We ran DFT (PBEsol) on SrCa4Bi2O2 (space group Pmm2) and found that its harmonic average of the effective mass of holes over crystal directions is 0.168 mₑ, its Voigt–Reuss–Hill shear modulus is 31.76 GPa, its VRH Young's modulus is 79.25 GPa, its highest zone-center phonon frequency of the computed cell is 420.6 cm⁻¹, its ΔE$_{mix}$ vs. P4/mmm Sr$_{5}$Bi$_{2}$O$_{2}$ and P4/mmm Ca$_{5}$Bi$_{2}$O$_{2}$ is 9.493 meV atom⁻¹ and its ν$_{VRH}$ is 0.248.
When Ga$_{2}$Hf (space group Cmcm, #63) is calculated with MACE-MPA-0 (machine-learned potential), the lowest ω$_{opt}$(Γ) (< 0 if imaginary) is 71.49 cm⁻¹.
We ran MACE-MPA-0 (machine-learned potential) on AlO$_{4}$W (space group Cmmm, #65) (+3.6% biaxial strain parallel to (010), zero out-of-plane strain) (remark: doubtful: it relaxed to a cell whose proportions differ from the given one's by over 8%) and found that its lowest ω$_{opt}$(Γ) (< 0 if imaginary) is -83.24 cm⁻¹.
When BrCl$_{3}$NaRbTl$_{2}$ (space group Pm, #6) is calculated with EV93, the electron band mass is 0.90 mₑ.